Calculated properties

formula, symmetry, theory, volume [Å³ per atom]
Ca3RuInP4, No. 36, r2SCAN, 21.7